Formula  Symmetry  Theory  Result
Pd₃Ag  No. 139  r²SCAN  magnetic moment per atom 0.17 μ_B/atom
Nb₈V₂W  No. 12  r²SCAN  plasma energy 3.65 eV; Fermi-surface rms average of v_F 2.88 ×10⁵ m/s; electrical resistivity times electron MFP 11.8 ×10⁻¹⁶ Ω m²; ω_p,min 3.30 eV; max. plasma freq. 4.07 eV; ρλ product along the best axis 9.81 ×10⁻¹⁶ Ω m²